DFT results

crystal, functional, remark, result
amorphous Ta70Si30 oxide, r2SCAN+rVV10, a learned potential made the glass; this method failed its lab check; its conductivities tend to be low, vibrational thermal conductivity at 600 K in the Allen–Feldman model 0.778 W/(m K)
amorphous Al0.6Zr0.29Lu0.11O1.645, r2SCAN+rVV10, a learned potential made the glass; this method failed its lab check; its conductivities tend to be low, vibrational thermal conductivity at 600 K in the Allen–Feldman model 1.28 W/(m K)
amorphous In0.87W0.13O1.69, r2SCAN+rVV10, a learned potential made the glass; this method failed its lab check; its conductivities tend to be low, vibrational thermal conductivity at 100 K in the Allen–Feldman model 0.425 W/(m K); vibrational thermal conductivity at 150 K in the Allen–Feldman model 0.554 W/(m K); vibrational thermal conductivity at 200 K in the Allen–Feldman model 0.643 W/(m K); vibrational thermal conductivity at 250 K in the Allen–Feldman model 0.703 W/(m K); vibrational thermal conductivity at 400 K in the Allen–Feldman model 0.796 W/(m K); vibrational thermal conductivity at 500 K in the Allen–Feldman model 0.823 W/(m K)
amorphous Ge0.5Pb0.36Al0.14O1.57, r2SCAN+rVV10, a learned potential made the glass; this method failed its lab check; its conductivities tend to be low, vibrational thermal conductivity at 600 K in the Allen–Feldman model 0.503 W/(m K)
"amorphous Si-N-H-C (33 at.% N, 21 at.% H and 11 at.% C, balance Si, density 2.658 g/cm³)", r2SCAN+rVV10, a learned potential made the glass; this method failed its lab check; its conductivities tend to be low, vibrational thermal conductivity at 600 K in the Allen–Feldman model 1.45 W/(m K)
amorphous Zn0.64Ge0.3In0.06O1.33, r2SCAN+rVV10, a learned potential made the glass; this method failed its lab check; its conductivities tend to be low, vibrational thermal conductivity at 600 K in the Allen–Feldman model 0.825 W/(m K)
96.4SiO2·3.6La2O3 glass, r2SCAN+rVV10, a learned potential made the glass; the cells have voids; this method failed its lab check; its conductivities tend to be low, vibrational thermal conductivity at 100 K in the Allen–Feldman model 0.435 W/(m K); vibrational thermal conductivity at 150 K in the Allen–Feldman model 0.600 W/(m K); vibrational thermal conductivity at 200 K in the Allen–Feldman model 0.716 W/(m K); vibrational thermal conductivity at 250 K in the Allen–Feldman model 0.800 W/(m K); vibrational thermal conductivity at 400 K in the Allen–Feldman model 0.954 W/(m K); vibrational thermal conductivity at 500 K in the Allen–Feldman model 1.01 W/(m K)
"amorphous C-H-Si-B (32 at.% H, 12 at.% Si and 10 at.% B, balance C, density 2.359 g/cm³)", r2SCAN+rVV10, a learned potential made the glass; this method failed its lab check; its conductivities tend to be low, vibrational thermal conductivity at 100 K in the Allen–Feldman model 0.381 W/(m K); vibrational thermal conductivity at 150 K in the Allen–Feldman model 0.609 W/(m K); vibrational thermal conductivity at 200 K in the Allen–Feldman model 0.791 W/(m K); vibrational thermal conductivity at 250 K in the Allen–Feldman model 0.932 W/(m K); vibrational thermal conductivity at 400 K in the Allen–Feldman model 1.19 W/(m K); vibrational thermal conductivity at 500 K in the Allen–Feldman model 1.28 W/(m K)
amorphous Hf73Al27 oxynitride with 17% N, r2SCAN+rVV10, a learned potential made the glass; this method failed its lab check; its conductivities tend to be low, vibrational thermal conductivity at 100 K in the Allen–Feldman model 0.384 W/(m K); vibrational thermal conductivity at 150 K in the Allen–Feldman model 0.544 W/(m K); vibrational thermal conductivity at 200 K in the Allen–Feldman model 0.672 W/(m K); vibrational thermal conductivity at 250 K in the Allen–Feldman model 0.769 W/(m K); vibrational thermal conductivity at 400 K in the Allen–Feldman model 0.933 W/(m K); vibrational thermal conductivity at 500 K in the Allen–Feldman model 0.986 W/(m K)
amorphous Ge23Sb22In6Se49, r2SCAN+rVV10, a learned potential made the glass; this method failed its lab check; its conductivities tend to be low, vibrational thermal conductivity at 600 K in the Allen–Feldman model 0.175 W/(m K)
amorphous Ta0.5Ti0.3La0.2O2.15, r2SCAN+rVV10, a learned potential made the glass; this method failed its lab check; its conductivities tend to be low, vibrational thermal conductivity at 100 K in the Allen–Feldman model 0.385 W/(m K); vibrational thermal conductivity at 150 K in the Allen–Feldman model 0.531 W/(m K); vibrational thermal conductivity at 200 K in the Allen–Feldman model 0.638 W/(m K); vibrational thermal conductivity at 250 K in the Allen–Feldman model 0.716 W/(m K); vibrational thermal conductivity at 400 K in the Allen–Feldman model 0.844 W/(m K); vibrational thermal conductivity at 500 K in the Allen–Feldman model 0.885 W/(m K)
amorphous Zr80Mg12Sr8 oxynitride with 17% N, r2SCAN+rVV10, a learned potential made the glass; this method failed its lab check; its conductivities tend to be low, vibrational thermal conductivity at 100 K in the Allen–Feldman model 0.465 W/(m K); vibrational thermal conductivity at 150 K in the Allen–Feldman model 0.655 W/(m K); vibrational thermal conductivity at 200 K in the Allen–Feldman model 0.789 W/(m K); vibrational thermal conductivity at 250 K in the Allen–Feldman model 0.882 W/(m K); vibrational thermal conductivity at 400 K in the Allen–Feldman model 1.03 W/(m K); vibrational thermal conductivity at 500 K in the Allen–Feldman model 1.07 W/(m K)